RbTl2NpF8 (I-4m2, tetragonal) by r2SCAN+U -> rubidium 4p occupation number per atom 6.0, mean energy of the filled rubidium 4p states measured from the valence band edge -8.03 eV, thallium 6s occupation number per atom 1.9, mean energy of the filled thallium 6s states measured from the valence band edge -1.85 eV, thallium 6p occupation number per atom 0.4, mean energy of the filled thallium 6p states measured from the valence band edge -3.29 eV
Ga3Cm(BO3)4 (R32) by r2SCAN meta-GGA -> Cm 5f electron count per atom (filled states) 7.1, center of gravity of occupied Cm 5f states relative to the valence band edge E_v -0.63 eV, boron 2p occupation number per atom 1.0, mean energy of the filled boron 2p states measured from the valence band edge -4.78 eV, oxygen 2p occupation number per atom 4.9, mean energy of the filled oxygen 2p states measured from the valence band edge -3.14 eV
Fr3Fe2Br8 (Cm, monoclinic) by r2SCAN+U+rVV10 -> iron 3d occupation number per atom 6.1, mean energy of the filled iron 3d states measured from the valence band edge -5.33 eV, bromine 4p occupation number per atom 5.6, mean energy of the filled bromine 4p states measured from the valence band edge -2.55 eV
BiIn2Te4 (P4/nnc) by r2SCAN+rVV10 -> indium 5p occupation number per atom 1.7, tellurium 5s occupation number per atom 1.8, mean energy of the filled tellurium 5s states measured from the valence band edge -10.62 eV, tellurium 5p occupation number per atom 4.3, mean energy of the filled tellurium 5p states measured from the valence band edge -2.10 eV
LaPd5Au2 (I4/mmm, tetragonal) by r2SCAN meta-GGA -> gold 5d occupation number per atom 9.7, band center ε_5d − E_F of occupied Au states -3.90 eV
NaGeWO5 (C2/c, monoclinic) by r2SCAN+U -> germanium 4s occupation number per atom 0.5, mean energy of the filled germanium 4s states measured from the valence band edge -9.26 eV, germanium 4p occupation number per atom 0.9, mean energy of the filled germanium 4p states measured from the valence band edge -6.18 eV, tungsten 5d occupation number per atom 3.2, mean energy of the filled tungsten 5d states measured from the valence band edge -5.28 eV
C10H6O2N2F6 (P-1, triclinic) by r2SCAN+rVV10 -> nitrogen 2p occupation number per atom 3.7, mean energy of the filled nitrogen 2p states measured from the valence band edge -6.39 eV, fluorine 2p occupation number per atom 5.1, mean energy of the filled fluorine 2p states measured from the valence band edge -6.41 eV
K4RaU3O12 (R-3m) by r2SCAN meta-GGA -> potassium 3p occupation number per atom 6.0, mean energy of the filled potassium 3p states measured from the valence band edge -12.14 eV, uranium 6d occupation number per atom 1.8, mean energy of the filled uranium 6d states measured from the valence band edge -3.10 eV, uranium 5f occupation number per atom 2.5, mean energy of the filled uranium 5f states measured from the valence band edge -1.80 eV
WCoIr2 (Amm2, orthorhombic) by r2SCAN meta-GGA -> tungsten 5d occupation number per atom 4.9, band center ε_5d − E_F of occupied W states -3.79 eV, cobalt 3d occupation number per atom 7.7, band center ε_3d − E_F of occupied Co states -2.53 eV, iridium 5d occupation number per atom 7.9, band center ε_5d − E_F of occupied Ir states -4.06 eV
3R-AgNiO2 by r2SCAN+U -> silver 4d occupation number per atom 9.6, band center ε_4d − E_F of occupied Ag states -3.99 eV, nickel 3d occupation number per atom 8.1, band center ε_3d − E_F of occupied Ni states -3.51 eV, oxygen 2p occupation number per atom 5.0, band center ε_2p − E_F of occupied O states -4.01 eV
TmCuSi (P63/mmc, hexagonal) by r2SCAN meta-GGA -> thulium 5d occupation number per atom 2.2, band center ε_5d − E_F of occupied Tm states -2.98 eV, copper 3d occupation number per atom 9.7, band center ε_3d − E_F of occupied Cu states -3.75 eV, silicon 3p occupation number per atom 3.4, band center ε_3p − E_F of occupied Si states -2.84 eV
Zr3Al (P63/mmc, hexagonal) by r2SCAN meta-GGA -> zirconium 4d occupation number per atom 3.1, band center ε_4d − E_F of occupied Zr states -1.36 eV, aluminum 3p occupation number per atom 2.3, band center ε_3p − E_F of occupied Al states -2.16 eV